Computed values

[LAK on r²SCAN geometries] InGaZnO4 (space group R3m) with 6.25% W substitution on the Zn sublattice (7.7×10²⁰ cm⁻³), crystal with Ga and Zn in separate layers, periodic array of neutral dopants, at the undoped r2SCAN lattice, site symmetry 3m, no spin-orbit coupling (remark: not checked against measurements): centroid of the minority-spin W d resonance in the conduction band, measured from the valence band maximum = 4.97 eV, minimum energy of the minority-spin W d band within the conduction band, measured from the valence-band edge = 4.60 eV, upper edge of the minority-spin W d resonance in the conduction band relative to the VBM = 5.27 eV, minority-spin W d-level occupancy in the CB = 0.0 %, W projection of the minority-spin W d-like band in the CB = 53 %